{"compound": "CsCl-type InPd", "system": "-1.5% biaxial strain in the (111) plane", "method": "LAK", "DOS near EF (about ±0.2 eV) [states/eV per atom]": 0.319, "Fermi velocity averaged over the Fermi surface [10⁵ m/s]": 11.09, "ΔE vs. the undeformed cell [meV/atom]": 4.813, "avg. in-plane stress (+ = tension) [GPa]": -2.806}
{"compound": "NiPt₂Co₃Pd₂", "space_group": "I4̄m2, tetragonal", "system": "+1.5% biaxial strain in the (100) plane", "method": "r2SCAN", "remark": "doubtful: the cells may differ in a second way, such as a distortion that only some of them made, so their differences needn't come from the stated change", "DOS near EF (about ±0.2 eV) [states/eV per atom]": 0.903}